At the a constant relaxation time in r²SCAN with spin-orbit coupling level, orthorhombic In$_4$Te$_2$S in P2$_1$2$_1$2, no. 18 (temperature: 300, doping: 19) shows a S (n$_e$ = 10¹⁹ cm⁻³, T = 300 K, constant τ) of -117 μV K⁻¹ and a S (p = 10¹⁹ cm⁻³, T = 300 K, constant τ) of 302 μV K⁻¹.